Relaxed structures from a DFT study of Zn on Hf's site near the interface of amorphous HfO2 on amorphous InGa3Zn2O8

They can include metastable forms and reference structures, such as a clean host or a free molecule. Learned potentials proposed many of the starting structures, and made any amorphous part.

A periodic cell (Ga30Hf39In10O160Zn21), relaxed in r2SCAN:
260
Lattice="11 0 0 0 11 0 0 0 25.96" pbc="T T T"
O 6.281 8.371 0.009
Ga 0.857 4.808 0.215
O 0.615 1.301 0.355
Ga 1.816 9.314 0.54
O 4.27 10.967 0.643
O 4.511 5.717 0.728
O 0.566 7.988 0.789
O 3.459 8.435 0.904
Zn 4.758 1.867 0.974
O 10.268 5.793 0.957
In 9.699 2.428 1.07
O 7.686 9.938 1.332
Zn 7.269 0.839 1.706
O 1.837 5.488 1.685
O 7.178 5.853 1.703
Zn 7.088 7.95 1.784
In 9.786 9.806 1.812
O 1.037 10.338 1.906
Ga 1.399 1.286 2.095
O 6.215 2.603 2.126
Zn 5.718 4.555 2.088
Ga 4.51 9.759 2.077
O 3.155 2.015 2.157
O 0.587 3.035 2.344
Ga 0.513 6.757 2.269
O 9.06 7.77 2.301
O 9.344 0.847 2.437
O 8.881 3.702 2.549
Ga 8.896 5.587 2.517
In 3.474 6.754 2.462
Zn 2.649 3.825 2.694
O 5.247 8.07 2.845
O 5.77 0.05 2.964
O 1.711 7.846 3.149
O 4.251 4.888 3.368
O 3.35 10.161 3.454
Zn 7.542 2.841 3.628
O 10.588 5.789 3.561
Zn 4.06 1.005 3.692
Ga 1.51 9.66 3.7
Ga 0.182 4.063 3.861
O 1.188 0.761 4.015
O 10.319 9.639 3.958
O 8.161 6.063 4.252
Ga 6.776 10.66 4.436
In 10.104 0.802 4.462
O 1.909 4.269 4.549
In 9.088 7.941 4.467
Ga 5.491 7.882 4.692
O 7.138 8.898 4.659
O 3.5 6.9 4.841
O 8.036 1.014 4.871
O 10.264 2.962 5.008
O 6.587 3.569 5.084
O 3.688 1.995 5.24
Ga 3.475 5.053 5.151
Ga 7.228 5.192 5.533
O 1.654 9.344 5.559
O 5.928 6.457 5.727
O 5.904 0.288 5.926
In 1.917 1.236 5.982
Ga 2.801 8.052 6.074
Zn 5.053 2.914 6.188
O 4.613 8.713 6.286
O 9.753 7.911 6.436
O 10.851 0.318 6.478
Ga 7.503 1.166 6.716
Zn 0.06 9.306 6.659
Ga 10.46 3.421 6.775
O 4.081 4.564 6.83
Ga 4.799 10.399 7.054
O 8.006 5.178 7.219
O 10.606 5.172 7.23
O 3.098 0.036 7.346
O 1.043 2.615 7.306
Zn 5.68 7.259 7.416
O 9.095 2.338 7.517
O 6.335 2.334 7.554
Ga 9.178 6.593 7.59
O 2.101 7.459 7.663
O 8.361 10.786 7.697
Ga 9.986 0.668 8.111
Zn 0.989 5.91 8.223
O 7.439 7.627 8.26
O 5.837 10.36 8.549
O 0.533 9.815 8.582
In 7.675 3.637 8.681
Ga 4.24 4.722 8.772
Ga 7.519 9.444 8.792
O 4.608 6.753 8.92
Ga 2.296 10.392 8.873
Zn 1.855 2.672 8.968
O 3.839 2.902 9.09
Zn 5.603 1.47 9.15
O 10.264 6.919 9.166
Ga 2.901 7.447 9.402
O 6.011 4.699 9.508
O 2.43 5.512 9.526
O 3.511 9.223 9.621
O 2.089 0.831 9.947
O 10.134 1.008 9.91
Ga 10.816 8.728 9.928
O 9.037 9.342 9.975
O 7.276 2.016 10.072
In 6.465 6.672 10.165
O 8.719 4.4 10.334
O 6.544 8.93 10.521
O 1.393 7.819 10.563
O 4.916 0.715 10.732
O 1.325 3.229 10.73
Ga 9.617 5.943 10.659
Ga 4.935 9.904 10.688
Ga 8.563 1.041 10.926
Zn 0.658 0.451 11.113
In 3.479 2.141 11.129
O 8.27 6.979 11.302
Ga 1.957 4.948 11.358
O 3.659 4.194 11.595
Ga 8.129 8.853 11.614
Zn 7.454 3.516 11.744
O 0.026 5.33 11.656
O 0.131 9.624 11.74
O 5.351 6.664 11.927
In 10.636 3.136 12.049
O 8.835 2.296 12.202
O 8.374 10.688 12.226
Ga 1.13 8.12 12.457
O 4.663 9.473 12.46
Ga 4.911 5.046 12.561
O 2.107 6.402 12.784
O 0.346 1.226 12.881
O 3.125 1.206 12.918
O 6.196 3.873 13.099
Zn 5.751 8.047 13.224
Zn 10.203 10.667 13.232
O 1.311 3.775 13.356
O 10.585 7.44 13.361
O 7.632 8.621 13.434
Zn 3.472 10.364 13.564
O 9.716 4.194 13.834
Hf 0.209 5.541 13.847
Zn 7.198 10.641 13.891
O 2.107 8.709 14.014
Hf 1.874 2.04 14.185
O 4.212 5.244 14.301
O 8.566 1.008 14.616
Hf 3.118 6.923 14.646
Zn 9.09 7.748 14.561
O 5.369 1.877 15.033
O 4.907 7.815 14.953
O 10.724 10.265 15.055
Hf 5.358 3.8 15.178
O 1.575 5.75 15.328
O 5.943 10.337 15.284
O 2.822 10.981 15.314
O 8.38 2.156 15.534
O 2.988 3.036 15.553
O 7.049 4.986 15.648
O 9.977 6.017 15.605
Hf 8.93 4.271 15.711
O 0.646 1.76 15.839
Hf 1.375 9.466 16.047
O 7.994 8.031 16.099
Hf 9.9 0.86 16.176
Hf 4.621 0.576 16.287
O 2.567 7.735 16.541
Hf 6.078 8.665 16.467
O 10.889 8.107 16.8
O 10.906 4.021 16.922
Hf 0.604 6.212 17.065
Hf 1.801 2.997 17.195
O 5.296 3.94 17.194
O 4.596 9.675 17.524
O 5.374 7.091 17.61
O 9.812 10.397 17.585
O 5.943 1.087 17.734
O 8.392 4.244 17.686
Hf 9.008 8.475 17.837
O 1.908 10.189 17.785
O 3.426 1.768 17.861
O 9.502 1.838 17.943
Hf 6.729 5.483 17.855
O 2.097 4.852 18.005
O 7.229 9.519 18.093
Hf 3.556 8.027 18.388
O 0.966 1.789 18.698
O 8.14 6.781 18.669
Hf 5.202 2.74 18.856
Hf 10.024 3.631 18.852
O 10.679 5.726 18.856
O 1.585 7.493 18.973
Hf 10.079 0.446 19.303
Hf 2.585 0.455 19.311
Hf 6.465 10.97 19.384
O 6.052 4.654 19.529
O 10.065 8.373 19.593
O 3.766 6.406 19.682
O 6.896 2.046 19.85
Hf 1.734 5.609 19.929
O 4.582 0.881 20.014
O 3.259 9.383 19.999
O 8.797 4.484 20.216
O 0.747 10.714 20.204
O 8.38 10.791 20.197
O 0.671 3.916 20.323
O 4.089 3.393 20.441
Hf 9.404 6.44 20.431
O 9.793 2.087 20.518
Hf 0.884 8.716 20.536
O 6.135 9.732 21.023
O 2.311 1.561 21.145
Hf 4.693 5.273 21.197
Hf 7.595 3.245 21.303
O 0.361 6.735 21.268
O 8.018 7.639 21.32
Hf 0.525 2.313 21.527
O 2.612 5.54 21.759
Hf 4.327 8.996 21.847
Hf 8.118 9.571 21.863
Hf 4.153 1.966 22.014
O 6.594 4.86 22.03
O 5.265 7.143 22.009
O 10.265 9.418 21.965
O 2.258 8.386 22.111
O 9.1 5.644 22.433
O 6.178 2.103 22.502
O 4.151 10.912 22.505
O 4.204 3.943 22.91
Hf 7.222 6.624 22.946
O 8.644 2.805 22.981
O 0.436 3.473 23.133
Hf 1.607 6.711 23.088
O 0.404 0.917 23.227
O 7.25 8.642 23.539
O 8.68 10.727 23.516
Hf 10.677 10.125 23.77
Hf 9.605 4.379 23.915
O 3.145 1.678 24.019
O 0.308 8.16 23.967
O 4.272 8.881 23.993
Hf 7.071 2.162 24.398
O 3.093 6.338 24.402
O 0.302 5.755 24.526
O 5.791 5.933 24.471
Hf 3.902 10.82 24.542
Hf 1.242 2.165 24.65
O 6.045 0.263 24.654
O 8.508 6.438 24.71
Hf 4.121 4.458 24.795
O 1.897 10.237 24.927
O 8.021 3.852 25.142
Hf 7.492 9.948 25.171
O 5.398 2.971 25.39
Hf 10.18 7.321 25.409
Hf 4.636 7.43 25.355
O 10.661 3.468 25.524
O 2.317 3.795 25.478
O 9.607 9.378 25.529
Zn 7.178 5.431 25.817
O 8.174 1.207 25.869

A periodic cell (Ga30Hf39In10O160Zn21), relaxed in r2SCAN:
260
Lattice="11 0 0 0 11 0 0 0 25.96" pbc="T T T"
O 6.267 8.393 0.013
Ga 0.826 4.809 0.225
O 0.601 1.309 0.359
Ga 1.806 9.316 0.55
O 4.283 10.969 0.646
O 4.491 5.734 0.713
O 0.556 7.989 0.79
O 3.452 8.445 0.91
Zn 4.763 1.872 0.983
O 10.253 5.794 0.961
In 9.69 2.426 1.075
O 7.68 9.956 1.331
Zn 7.26 0.844 1.716
O 1.83 5.495 1.678
O 7.17 5.847 1.714
Zn 7.086 7.957 1.784
In 9.782 9.819 1.818
O 1.027 10.344 1.906
Ga 1.392 1.291 2.105
O 6.23 2.581 2.131
Ga 4.517 9.759 2.084
O 3.152 2.016 2.153
Zn 5.774 4.53 2.193
O 0.587 3.045 2.341
Ga 0.512 6.761 2.272
O 9.056 7.783 2.286
O 9.341 0.854 2.448
O 8.873 3.7 2.546
Ga 8.893 5.58 2.529
In 3.474 6.756 2.462
Zn 2.649 3.83 2.679
O 5.252 8.064 2.843
O 5.767 0.043 2.99
O 1.71 7.849 3.151
O 4.249 4.892 3.356
O 3.341 10.157 3.443
O 10.59 5.788 3.558
Zn 4.045 0.996 3.689
Zn 7.591 2.792 3.657
Ga 1.506 9.662 3.707
Ga 0.199 4.069 3.873
O 1.196 0.761 4.02
O 10.331 9.646 3.958
O 8.164 6.074 4.254
In 10.116 0.808 4.486
O 1.931 4.27 4.537
In 9.096 7.948 4.459
Ga 6.786 10.668 4.461
O 7.149 8.899 4.648
Ga 5.517 7.862 4.689
O 3.514 6.899 4.839
O 8.041 1.035 4.879
O 10.287 2.964 5.013
O 6.538 3.635 4.976
Ga 3.487 5.055 5.15
O 3.695 1.951 5.259
Ga 7.262 5.181 5.556
O 1.683 9.346 5.568
O 5.95 6.446 5.739
O 5.947 0.272 5.974
In 1.933 1.191 6.016
Zn 5.083 2.913 6.127
Ga 2.827 8.05 6.083
O 4.64 8.703 6.277
O 9.792 7.905 6.406
O 10.897 0.311 6.488
Zn 0.078 9.306 6.664
Ga 7.545 1.165 6.77
Ga 10.498 3.426 6.787
O 4.087 4.546 6.822
O 10.736 5.199 7.12
Ga 4.833 10.372 7.07
O 8.102 5.107 7.205
O 1.08 2.606 7.329
O 3.143 0.006 7.396
Zn 5.727 7.286 7.414
O 9.149 2.295 7.468
O 6.358 2.398 7.488
Ga 9.277 6.53 7.521
O 8.436 10.706 7.62
O 2.179 7.45 7.691
Ga 10.008 0.668 8.127
Zn 1.065 5.886 8.232
O 7.491 7.598 8.235
O 0.592 9.81 8.581
O 5.851 10.249 8.576
Ga 4.336 4.707 8.737
In 7.794 3.54 8.792
Ga 7.583 9.414 8.751
O 4.662 6.714 8.916
Ga 2.348 10.364 8.928
Zn 1.897 2.685 8.986
Zn 5.591 1.519 9.085
O 3.893 2.913 9.124
O 10.354 6.95 9.084
Ga 2.952 7.416 9.439
O 6.122 4.656 9.482
O 7.459 1.59 9.616
O 2.493 5.5 9.588
O 3.539 9.196 9.753
O 10.193 0.993 9.934
O 9.386 4.22 9.936
Ga 10.856 8.725 9.898
O 2.136 0.828 9.972
O 9.072 9.319 9.98
In 6.519 6.625 10.13
Ga 9.726 5.893 10.518
O 6.593 8.843 10.525
O 1.406 7.814 10.564
Ga 5.057 9.914 10.642
O 4.99 0.726 10.701
O 1.385 3.224 10.762
Ga 8.541 0.953 10.876
Zn 0.696 0.481 11.148
In 3.529 2.095 11.147
O 8.348 6.861 11.204
Ga 2.019 4.923 11.425
Ga 8.18 8.764 11.592
O 3.707 4.1 11.745
O 0.072 5.378 11.668
O 0.153 9.636 11.737
In 10.502 3.221 11.773
O 5.378 6.564 11.899
O 8.699 2.362 11.994
O 8.343 10.652 12.235
Ga 1.113 8.104 12.435
O 4.954 9.628 12.549
Ga 5.021 4.963 12.618
O 2.131 6.412 12.788
O 2.995 1.105 12.882
O 0.199 1.311 12.866
Zn 5.745 7.89 13.212
Zn 10.145 10.636 13.167
O 1.238 3.792 13.36
O 10.592 7.464 13.395
O 7.611 8.502 13.371
Zn 7.654 2.669 13.478
O 6.21 3.936 13.508
Zn 3.453 10.301 13.536
Zn 6.638 10.45 13.527
O 6.176 1.346 13.733
O 9.54 4.299 13.772
Hf 0.124 5.517 13.829
O 2.115 8.753 13.952
Hf 1.774 2.054 14.105
O 4.171 5.295 14.329
Hf 3.05 6.946 14.643
Zn 9.051 7.727 14.558
O 5.384 1.769 14.886
O 4.868 7.813 14.93
O 10.619 10.374 15.025
O 8.61 2.262 15.253
Hf 5.133 3.839 15.283
O 1.525 5.754 15.323
O 2.803 10.927 15.324
O 5.896 10.289 15.373
O 3.076 2.973 15.507
O 9.941 6.023 15.625
O 0.664 1.787 15.826
Hf 8.853 4.287 15.769
O 6.94 4.994 15.819
Hf 1.292 9.511 16.047
Hf 9.852 0.994 16.111
O 7.95 8.011 16.098
Hf 4.551 0.409 16.359
O 2.502 7.786 16.532
Hf 6.052 8.606 16.471
O 10.831 8.136 16.782
O 10.879 4.026 16.915
Hf 0.553 6.224 17.052
Hf 1.794 3.001 17.179
O 5.181 3.936 17.288
O 4.507 9.665 17.529
O 9.664 10.443 17.509
O 5.309 7.069 17.635
O 5.888 1.083 17.72
O 8.371 4.245 17.75
Hf 8.961 8.501 17.828
O 1.773 10.264 17.765
O 3.378 1.742 17.859
O 9.495 1.863 17.888
Hf 6.699 5.466 17.921
O 2.063 4.849 17.996
O 7.141 9.483 18.104
Hf 3.504 7.986 18.402
O 0.94 1.858 18.68
O 8.101 6.789 18.68
Hf 5.148 2.71 18.904
Hf 10.034 3.636 18.869
O 10.655 5.725 18.862
O 1.546 7.487 18.962
Hf 10.034 0.431 19.244
Hf 2.53 0.474 19.325
Hf 6.43 10.959 19.389
O 6.065 4.582 19.611
O 10.04 8.399 19.566
O 3.727 6.379 19.692
O 6.867 2.015 19.846
Hf 1.696 5.601 19.937
O 4.533 0.869 20.011
O 3.188 9.383 19.979
O 0.688 10.736 20.192
O 8.357 10.772 20.165
O 8.809 4.488 20.257
O 0.644 3.916 20.355
Hf 9.376 6.455 20.44
O 9.771 2.065 20.463
O 4.032 3.393 20.469
Hf 0.854 8.729 20.535
O 6.101 9.75 21.031
O 2.264 1.559 21.144
Hf 4.649 5.274 21.248
Hf 7.518 3.286 21.273
O 0.334 6.754 21.258
O 7.985 7.657 21.314
Hf 0.466 2.285 21.532
O 2.568 5.547 21.772
Hf 4.286 9.008 21.859
Hf 8.096 9.584 21.863
O 5.223 7.161 22.006
O 10.243 9.415 21.962
Hf 4.101 1.98 22.05
O 6.558 4.887 22.072
O 2.226 8.4 22.112
O 6.126 2.125 22.49
O 9.079 5.694 22.451
O 4.109 10.924 22.509
O 8.601 2.835 22.935
O 4.166 3.964 22.938
Hf 7.204 6.648 22.965
O 0.391 3.463 23.129
Hf 1.578 6.722 23.105
O 0.385 0.913 23.231
O 7.231 8.664 23.538
O 8.668 10.739 23.508
Hf 10.657 10.122 23.774
Hf 9.578 4.384 23.901
O 3.117 1.685 24.025
O 0.281 8.162 23.973
O 4.255 8.895 23.989
Hf 7.046 2.174 24.383
O 3.069 6.361 24.403
O 0.272 5.758 24.526
O 5.772 5.955 24.474
O 6.028 0.276 24.634
Hf 3.883 10.827 24.555
Hf 1.213 2.177 24.654
O 8.473 6.458 24.732
Hf 4.099 4.48 24.837
O 1.885 10.236 24.935
O 7.992 3.862 25.119
Hf 7.479 9.973 25.176
O 5.378 2.978 25.388
Hf 10.155 7.325 25.424
Hf 4.624 7.446 25.364
O 10.629 3.473 25.52
O 2.288 3.803 25.48
O 9.592 9.389 25.528
Zn 7.147 5.427 25.829
O 8.154 1.216 25.852

A periodic cell (Ga30Hf39In10O160Zn21), relaxed in HSE06:
260
Lattice="11 0 0 0 11 0 0 0 25.96" pbc="T T T"
O 6.26 8.412 0.026
Ga 0.815 4.822 0.207
O 0.598 1.317 0.368
Ga 1.793 9.323 0.549
O 4.316 0.001 0.647
O 4.397 5.831 0.632
O 0.529 8.008 0.806
O 3.452 8.49 0.883
Zn 4.799 1.913 1.009
O 10.251 5.812 0.961
In 9.697 2.409 1.075
O 7.705 9.96 1.323
Zn 7.271 0.82 1.722
O 1.819 5.476 1.666
O 7.131 5.773 1.788
Zn 7.062 7.927 1.782
In 9.778 9.807 1.821
O 1.02 10.345 1.917
Ga 1.402 1.282 2.109
Ga 4.514 9.758 2.063
O 3.159 2.015 2.157
O 6.299 2.492 2.205
Ga 0.539 6.754 2.267
O 9.015 7.775 2.29
O 0.599 3.018 2.355
In 3.506 6.732 2.392
O 9.357 0.855 2.476
Ga 8.91 5.599 2.518
O 8.932 3.708 2.555
Zn 2.627 3.824 2.673
Zn 5.978 4.395 2.683
O 5.235 8.052 2.841
O 5.768 10.988 3.013
O 1.765 7.832 3.11
O 4.22 4.892 3.356
O 3.342 10.157 3.423
O 10.612 5.79 3.544
Zn 4.062 0.984 3.667
Zn 7.797 2.681 3.728
Ga 1.539 9.633 3.691
Ga 0.17 4.055 3.853
O 10.324 9.622 3.945
O 1.215 0.748 4.039
O 8.216 6.077 4.265
In 10.152 0.758 4.5
O 1.901 4.247 4.543
In 9.078 7.959 4.462
Ga 6.781 10.649 4.48
Ga 5.488 7.855 4.684
O 7.136 8.883 4.658
O 6.533 3.732 4.77
O 8.069 0.998 4.911
O 3.516 6.894 4.858
O 10.258 2.949 5.003
Ga 3.437 5.061 5.139
O 3.738 1.929 5.252
Ga 7.282 5.206 5.54
O 1.674 9.303 5.546
O 5.968 6.453 5.73
O 5.976 0.251 6.006
In 1.968 1.199 6.003
Zn 5.127 2.946 6.055
Ga 2.832 8.04 6.093
O 4.638 8.7 6.277
O 9.791 7.891 6.401
O 10.915 0.294 6.495
Zn 0.092 9.284 6.666
Ga 7.558 1.128 6.81
Ga 10.517 3.403 6.774
O 4.106 4.542 6.787
O 10.743 5.17 7.134
Ga 4.842 10.358 7.084
O 8.12 5.089 7.17
O 1.105 2.595 7.306
O 6.398 2.435 7.42
Zn 5.739 7.284 7.409
O 3.146 10.989 7.384
O 9.173 2.275 7.471
Ga 9.298 6.508 7.511
O 8.447 10.684 7.646
O 2.181 7.446 7.697
Ga 10.02 0.647 8.123
Zn 1.056 5.895 8.25
O 7.496 7.568 8.241
O 0.599 9.796 8.587
O 5.864 10.206 8.578
Ga 4.346 4.719 8.704
In 7.819 3.553 8.766
Ga 7.593 9.375 8.758
O 4.661 6.707 8.908
Ga 2.35 10.362 8.921
Zn 1.899 2.678 8.98
Zn 5.573 1.631 9.076
O 3.9 2.934 9.12
O 10.354 6.934 9.086
O 6.136 4.663 9.429
Ga 2.954 7.413 9.439
O 7.445 1.621 9.591
O 2.497 5.499 9.591
O 3.537 9.196 9.743
O 10.175 0.968 9.926
O 9.379 4.222 9.926
Ga 10.863 8.715 9.904
O 2.129 0.829 9.956
O 9.078 9.282 9.982
In 6.513 6.609 10.135
Ga 9.716 5.885 10.522
O 6.592 8.825 10.522
O 4.968 0.739 10.648
O 1.411 7.807 10.568
Ga 5.072 9.927 10.6
O 1.377 3.223 10.754
Ga 8.525 0.978 10.858
Zn 0.685 0.477 11.134
In 3.513 2.088 11.145
O 8.336 6.85 11.196
Ga 2.016 4.916 11.42
Ga 8.174 8.76 11.586
O 0.063 5.364 11.669
O 0.158 9.628 11.733
In 10.513 3.219 11.795
O 3.696 4.082 11.756
O 5.377 6.543 11.896
O 8.705 2.376 11.98
O 8.334 10.664 12.204
Ga 1.108 8.093 12.437
O 4.963 9.649 12.516
Ga 4.997 4.958 12.635
O 2.12 6.397 12.791
O 2.986 1.098 12.867
O 0.201 1.312 12.851
Zn 5.742 7.904 13.184
Zn 10.142 10.643 13.154
O 1.218 3.779 13.362
O 10.588 7.455 13.388
O 7.615 8.509 13.359
Zn 7.67 2.703 13.475
O 6.2 3.944 13.514
Zn 3.454 10.293 13.522
Zn 6.624 10.465 13.513
O 6.199 1.366 13.775
O 9.531 4.302 13.783
Hf 0.12 5.514 13.829
O 2.118 8.743 13.939
Hf 1.779 2.045 14.106
O 4.166 5.289 14.343
Hf 3.044 6.943 14.645
Zn 9.036 7.715 14.555
O 5.41 1.774 14.897
O 4.865 7.809 14.908
O 10.618 10.392 15.022
O 8.628 2.267 15.259
Hf 5.144 3.84 15.296
O 1.513 5.761 15.323
O 2.802 10.929 15.308
O 5.874 10.284 15.363
O 3.072 2.964 15.501
O 9.938 6.024 15.621
O 0.666 1.797 15.822
Hf 8.866 4.281 15.79
O 6.942 4.974 15.834
Hf 1.29 9.513 16.048
Hf 9.859 1 16.123
O 7.941 8.017 16.101
Hf 4.545 0.406 16.36
O 2.498 7.79 16.525
Hf 6.039 8.605 16.462
O 10.826 8.14 16.78
O 10.864 4.027 16.917
Hf 0.539 6.225 17.051
Hf 1.791 3.002 17.174
O 5.174 3.943 17.3
O 4.5 9.658 17.512
O 9.662 10.448 17.511
O 5.306 7.07 17.628
O 5.874 1.082 17.724
O 8.371 4.253 17.764
Hf 8.946 8.509 17.829
O 1.778 10.274 17.75
O 3.373 1.751 17.857
O 9.492 1.866 17.898
Hf 6.694 5.46 17.93
O 2.043 4.855 17.986
O 7.129 9.489 18.097
Hf 3.499 7.984 18.401
O 0.94 1.86 18.667
O 8.093 6.794 18.683
Hf 5.139 2.707 18.912
Hf 10.033 3.638 18.881
O 10.649 5.726 18.864
O 1.542 7.49 18.957
Hf 10.027 0.435 19.249
Hf 2.52 0.483 19.323
Hf 6.422 10.964 19.394
O 6.075 4.567 19.621
O 10.026 8.398 19.564
O 3.717 6.375 19.684
O 6.851 2.011 19.859
Hf 1.683 5.607 19.927
O 4.521 0.874 20.004
O 3.193 9.385 19.967
O 0.688 10.732 20.172
O 8.351 10.769 20.162
O 8.813 4.485 20.273
O 0.639 3.918 20.351
Hf 9.361 6.46 20.441
O 9.789 2.061 20.465
O 4.037 3.403 20.479
Hf 0.839 8.73 20.529
O 6.101 9.765 21.04
O 2.254 1.572 21.14
O 0.322 6.761 21.247
Hf 7.476 3.317 21.274
Hf 4.625 5.293 21.265
O 7.98 7.662 21.326
Hf 0.463 2.301 21.544
O 2.549 5.556 21.758
Hf 4.277 9.034 21.858
Hf 8.094 9.585 21.864
O 5.202 7.183 22.013
O 10.245 9.426 21.958
Hf 4.087 2.002 22.061
O 6.535 4.917 22.074
O 2.211 8.412 22.096
O 6.108 2.158 22.502
O 9.063 5.71 22.466
O 4.105 10.952 22.514
O 8.566 2.867 22.936
O 4.147 3.987 22.945
Hf 7.2 6.656 22.986
O 0.368 3.468 23.143
Hf 1.561 6.738 23.09
O 0.38 0.924 23.238
O 7.239 8.668 23.548
O 8.674 10.731 23.508
Hf 10.658 10.128 23.771
Hf 9.553 4.395 23.917
O 3.102 1.7 24.027
O 0.275 8.171 23.978
O 4.238 8.937 23.973
O 3.069 6.391 24.347
Hf 7.032 2.196 24.392
O 0.261 5.771 24.527
O 5.777 5.969 24.483
O 6.038 0.294 24.63
Hf 3.884 10.854 24.564
Hf 1.203 2.189 24.661
Hf 4.085 4.517 24.85
O 8.459 6.439 24.765
O 1.884 10.258 24.948
O 7.983 3.866 25.136
Hf 7.484 9.986 25.177
Hf 4.619 7.475 25.331
O 5.37 3.012 25.405
Hf 10.141 7.33 25.423
O 10.619 3.481 25.532
O 2.274 3.82 25.467
O 9.594 9.393 25.525
O 8.164 1.23 25.849
Zn 7.091 5.391 25.889
